{"formula": "alpha-aluminum oxide", "sg": "R3̄c", "case": "Cl–vacancy defect pair (ClO–VAl), charge +1, spin 1/2, about C1 symmetry, nucleus: Al with 6 O at 1.81 to 2.01 Å, 1.92 Å from the atom with the most spin", "xc": "PBEsol on HSE06 geometries", "remark": "the ground state is unsure", "quadrupole coupling eQVzz/h of ²⁷Al [MHz]": -5.31, "net spin on the atom (in its Voronoi cell) [electrons]": -0.003}
{"formula": "wurtzite aluminum nitride", "sg": "P6₃mc", "case": "B–vacancy defect pair (BAl–VAl), charge -2, spin 1/2, about C1 symmetry, nucleus: Al with 4 N at 1.87 to 1.95 Å, 1.95 Å from the atom with the most spin", "xc": "HSE06", "quadrupole coupling eQVzz/h of ²⁷Al [MHz]": 6.12, "field-gradient asymmetry η": 0.89, "net spin on the atom (in its Voronoi cell) [electrons]": 0.002, "net s spin on the atom (in its PAW sphere) [electrons]": -0.003, "net p spin on the atom (in its PAW sphere) [electrons]": -0.005, "net d spin on the atom (in its PAW sphere) [electrons]": 0.004}